With MACE-MPA-0+D3(BJ) (machine-learned potential), we obtain for PbTiF6 (#225) an average volume per atom of 21 Å3/atom.